Simulation summary

phosphorene/Bi2Te2Se vdW heterojunction
functional: HSE06 with r²SCAN's spin-orbit shift
computed Eg(top layer): 1.55 eV